Compound; Symmetry; Functional; Modulus of rigidity (Hill average) [GPa]; E_VRH [GPa]; Voigt-Reuss-Hill Poisson ratio ν_VRH; Longitudinal wave speed c_L in a polycrystal [km s⁻¹]; Isotropic aggregate V_S [km s⁻¹]; Debye characteristic temperature from elastic data [K]
AlPd₃Au₃Pt; C2/c, No. 15; PET-OMat-S (machine-learned potential); 37.73; 105.0; 0.391; 3.792; 1.606; 214.2